First-principles data

formula  system  functional  remark  ETS − E_gas for permeation (TS: highest point of the easiest path through the glass, gas: free-gas reference state) [eV]  bottleneck energy of the easiest diffusion path through the glass, relative to the most stable site [eV]
low-density non-crystalline SiO2  one CO molecule, at one supercell's bottleneck, ringed by 8 Si and 8 O atoms and centred 2.4 Å from the nearest atom of the empty host, with a closest C–O contact of 2.61 Å  PBE0-D3(BJ) on r2SCAN+rVV10 geometries  not checked against measurements; the glass is a bond-switching model  0.46  0.73